Simulation summary

| Crystal | Symmetry | System | Functional | Remark | Result |
|---|---|---|---|---|---|
| fluorine-passivated α-Al2O3(0001) with 10.2 fluorine atoms per nm² | - | ligand transfer F* + SiCl3(CH3) → Cl* + SiFCl2(CH3), which hands Cl to a top Al atom (originally bonded to 2 O and 2 F), 1.37 nm² supercell | rev-vdW-DF2//r2SCAN+rVV10 | not checked against measurements; the starting site has a lower form | adsorption energy of the reactant in the initial state, negative when bound -0.39 eV; reaction energy at infinite separation of both reactants and products -0.26 eV; reaction energy from the separated reactants to the adsorbed products, before desorption -0.33 eV; energy of the desorbed gaseous product relative to its adsorbed state 0.07 eV |
| bare TiO2(110) in the rutile structure | - | ordered monolayer of the sulfonic acid C8H18O3S (R-SO3H → RSO3* + H*, R = octyl, H* on a surface anion), molecular coverage 2.61 nm⁻², 1 per periodic cell | r2SCAN+rVV10 on rev-vdW-DF2 geometries | not checked against measurements; sensitive to the slab's thickness | energy change per molecule on reaction of the gas with the uncoated surface (negative if energy is released) -3.02 eV |
| titanium disilicide | Cmcm, No. 63 | brittle cleavage parallel to the (011) crystallographic plane, C49 structure, a < c < b, corrugated cleavage plane with the two sides interlocking by 0.40 Å, Si-terminated on both sides | r2SCAN+rVV10 on r2SCAN geometries | not checked against measurements; this cut was chosen for its relaxed work, and a flat one may break fewer bonds | ideal work of separation W_sep to create two unrelaxed surfaces 4.17 J m⁻²; critical stress σc for rigid cleavage, estimated at the r²SCAN peak-stress opening 34.5 GPa |
| Si2H6* → SiH3SiH2* + H* over Si-terminated TaSi2(10-12) in the presence of 7.9 CH3O per nm² | - | supercell area of 1.53 nm² | optB88-vdW//rev-vdW-DF2 | the same calculation in rev-vdW-DF2 missed its lab check on clean surfaces' barriers; the layer has a lower arrangement that the search missed; the surface itself rearranges; counts from the reactant's rearranged layer; the top may be too high, as its layer is in a higher form than the reactant's; the search may have missed a lower arrangement of the layer; may include a further rebuilding of the surface; the barrier may be far too high, as the top wasn't joined to the reactant; any barrier to entering the layer is left out; no saddle, as the path falls straight to the products | maximum energy along the proposed reaction path, relative to the gas-phase reactant 0.41 eV |
| clean (0001) surface of β-Si3N4 | - | surface Si atom (bonded to 3 N, and to O of the adsorbate; 0.3 Å below the adsorbate-free surface's top heavy atom) beside reacted Mo(CO)6 (split into C5MoO5 (on N and Si) and CO (on N and Si)), at a coverage of 0.67/nm² | HSE06 ΔSCF on r2SCAN+rVV10 geometries | its lab check passed, but had no case like this; the surface is metastable, as it has a lower form; other products may be lower | BE(Si 2p3/2) relative to E_vac of the surface prior to adsorption (single-line experimental calibration) 107.09 eV; XPS chemical shift of Si 2p3/2 from the substrate component 0.27 eV |
| carbon adatom on tungsten (211) | - | - | RPBE | not checked against measurements | adsorption energy relative to the free atom (negative = bound) -7.166 eV |
| monoclinic gallium oxide | - | complex of an Al substitutional on Ga and a Sn substitutional on Ga, charge +1, on the Ga site with 6 O at 1.94 to 2.07 Å, atom: O with 2 Ga at 1.90 to 2.07 Å, 1 Al at 2.05 Å and 1 Sn at 2.11 Å, 2.1 Å from the defect | r2SCAN ΔSCF | such values missed their lab check | O 1s core-level shift relative to the same site in the perfect crystal 0.74 eV; O 1s core-level shift with respect to the site-averaged pristine bulk value 0.84 eV; initial-state term of ΔEB(O 1s) (defective minus perfect crystal, same site) 0.67 eV; core-hole screening component of the oxygen 1s XPS chemical shift vs. the same crystallographic site in the defect-free crystal 0.07 eV |
| amorphous In-Ga oxide (In:Ga = 1:5) | - | O atom (bonded to 3 Ga at 1.86 to 2.01 Å), defect-free, quenched sample 7 | HSE06 on r2SCAN geometries | such values missed their lab check; a learned potential made the glass | ¹⁷O quadrupolar coupling constant C_Q 6.75 MHz |
| clean Ge(001)-2×1, strained by −3.0% in its plane | - | neutral B atom on Ge's site, 1.20 nm² cell | HSE06-D3(BJ)//r2SCAN+rVV10 | r2SCAN+rVV10 missed its lab check; includes a rearrangement of the surface | segregation energy from the ninth to the second atomic layer, negative if favourable 0.10 eV |
| MgZn7Se8 | F-43m | interstitial Ru, an ordered alloy | r2SCAN with HSE06 band edges | a lower state may be missing | E_ZPL (electron capture, initial charge +2) 1.51 eV; Franck–Condon shift for electron capture at charge +2 0.42 eV; mean phonon energy ħω for electron capture at q = +2 21 meV; lower limit of the Huang-Rhys parameter for electron capture at q = +2 20.0; classical barrier for nonradiative electron capture in the +2 charge state 0.72 eV; 300 K emission peak width (FWHM) for capture of a CBM electron by the +2 charge state 0.35 eV |
| rhombohedral InGaZnO4 (R3m) with As substituting for 11.1% of the In (1.4×10²¹ dopants per cm³) | - | layered Ga/Zn ordering, periodically repeated neutral impurities of Cs symmetry, r2SCAN lattice of the pure host crystal, spin-orbit coupling not included | DFT (r2SCAN) | not checked against measurements; another form is close in energy, and other methods may prefer it | conduction band velocity normalized to the undoped band's at the level one electron per dopant would reach (corrected for the dopant array's band folding) 0.93; retained spectral weight (unfolded conduction band, at the level for 1 electron/dopant) 87 %; As-projected weight of the conduction band at the EF expected for one electron per dopant 2.0 %; fraction of the conduction band on the replaced host atom prior to doping, at the filling level for one electron per dopant 3.0 % |
| amorphous Ga-Zn oxide (Ga:Zn = 1:2) | - | Zn atom (neighbours O at 1.96, 1.99, 2.04 and 2.17 Å; nearest metal Zn at 3.00 Å; 2.27 Å from the defect) at interstitial H (charge +1; as a hydroxyl; nearest metals Zn at 2.3 Å, Zn at 2.5 Å, Ga at 2.6 Å, Zn at 2.8 Å and Zn at 2.9 Å) | DFT (r2SCAN) | such values missed their lab check; a learned potential made the glass | C_Q (e²qQ/h) of ⁶⁷Zn 23.3 MHz; η (EFG) 0.40 |